Calculated properties

r2SCAN+U+rVV10 gives SnV3Cl8 (R-3m) an energy of formation of -1.4 eV per atom. r2SCAN meta-GGA predicts that Cd$_{3}$PtO$_{2}$(BO$_{3}$)$_{2}$ (C2/m) has an energy of formation of -1.7 eV per atom. r2SCAN meta-GGA predicts that SrAgTe$_{2}$S$_{4}$ (I-42m) has an energy of formation of -0.6 eV per atom. r2SCAN meta-GGA gives SrRhGeN (P4/nmm) an energy of formation of -0.8 eV per atom.